Simulation summary

At the r2SCAN level, Na2TiTeO6 (space group R-3) shows a calculated electronic band gap of 2.53 eV.

According to r2SCAN, ordered TiTa₀.₅Nb₀.₅Al₆ (space group No. 123) has a formation enthalpy of -0.43 eV atom⁻¹.

At the optB86b-vdW level, orthorhombic CaGe₂O₅ shows a calculated largest gap near EF of 3.184 eV and a calculated HOMO-LUMO energy gap ΔEHL of 3.184 eV.

At the PBEsol level, neutral Bᵢ in epsilon carbide (Fe₃C) (24-atom cell, from the pure elements) shows an energy of formation of 0.83 eV.

At the PBEsol level, ordered Zr₀.₅Ti₀.₅TaSi₄ (space group No. 38) (remark: doubtful: it relaxed to a cell whose proportions differ from the given one's by over 8%) shows a mean density of states in a window of roughly ±0.4 eV centred on EF of 0.419 states/eV per atom.

According to PBEsol, As substituting for Si in Ca2Pd3Si (space group R-3m) (1 in 4) has a mean density of states in a window of roughly ±0.4 eV centred on EF of 0.385 states/eV per atom.

At the HSE06 level, a neutral H vacancy in KPO2H2 (space group C2/c) (24-atom cell) shows an average outward relaxation of the first-neighbor shell around the defect of -0.018 Å and a largest displacement of a host atom of 0.058 Å.

According to PBEsol, ordered Cs₀.₇₅Rb₀.₂₅BaAs₀.₅Sb₀.₅ (space group No. 107) has a mixing enthalpy with respect to P4mm Cs₂Ba₂AsSb and P4mm Rb₂Ba₂AsSb of 0.193 meV per atom.

According to TM, an AlInNSb(112̄0) slab (space group No. 156) (7.8 Å film) has an IP of 4.67 eV.

At the r²SCAN+D3(BJ) level, neutral v_Se (next to 1 Mo and 2 V) in VMo₃S₆Se₂ (space group No. 6) (24-atom cell) (remark: doubtful: the average over energy may be far from the value at the Fermi level itself, and can even change the other way) shows a mean density of states in a window of roughly ±0.4 eV centred on EF of 0.205 states/eV per atom.

At the rev-vdW-DF2 level, Zr_Hf (site 2 of 2) in HfAs (space group No. 160) (1 in 14) shows a mean density of states in a window of roughly ±0.4 eV centred on EF of 0.288 states/eV per atom.

According to HSE06, an AuV₄SiC₂(112̄0) slab (space group No. 187) (7.3 Å film) has a workfunction of 4.03 eV.

At the HSE06 level, W₃TiN₄ (space group No. 44) shows a mean density of states in a window of roughly ±0.4 eV centred on EF of 0.328 states/eV per atom.

According to optB86b-vdW, ThCr2Si2-type Co₂SrSi₂ has a mean density of states in a window of roughly ±0.4 eV centred on EF of 0.551 states/eV per atom.

At the r2SCAN level, Y_In in wolframite TaInO₄ (space group No. 13) (1 in 4) shows a calculated largest gap near EF of 4.312 eV and a calculated HOMO-LUMO energy gap ΔEHL of 4.312 eV.

At the vdW-DF2 level, a Zn₂Pb₃S₅(0 1 0) slab (space group No. 12) (6.1 Å film) (remark: doubtful: it includes the strain energy of another functional's geometry) shows a γ_surf of 0.40 J/m².